DFT results

According to HSE06 ΔSCF on r²SCAN+rVV10 geometries, a C atom (in C6H16HfN2; bonded to 3 H and C; one of 2 alike) of reacted Hf(NEtMe)4 (split into C6H16HfN2 (on O and Si) and 2 × C3H8N (on Si)) on amorphous SiO2 after drying, with 1.4 free OH/nm² and exposed, strained Si centers (adsorbed at an areal density of 0.69/nm²) (remark: its lab check passed, but had no case like this; one small patch, and a learned potential made the glass; the surface is metastable, as it has a lower form; other products may be lower) has a binding energy Eb of the carbon 1s level with respect to the vacuum level of the surface without adsorbates (calibrated to one measured line) of 290.07 eV.
At the RPBE + defect scattering theory level, off-center S on the Co site in cubic CoSi in P2_13 (remark: not checked against measurements; only the initial slope, as a whole at.% may add far less; may not be converged with the cell's size) shows a residual resistivity per atomic percent in the dilute limit of 1230 μΩ cm per at.%.